- PtPdNi2Si4 [Pm], -3.6% biaxial strain in the (010) plane: r2SCAN meta-GGA density of states N(E) averaged over approximately EF ± 0.2 eV 0.296 states/eV per atom
- WMo [Ama2, #40], +0.8% biaxial strain in the (010) plane: optB88-vdW density of states N(E) averaged over approximately EF ± 0.2 eV 0.437 states/eV per atom